Computed values

compound, symmetry, functional, volume per atom [Å³ per atom]
trigonal tin tungsten molybdenum sulfide (Sn2WMoS8), #156, r²SCAN+D3(BJ), 20.1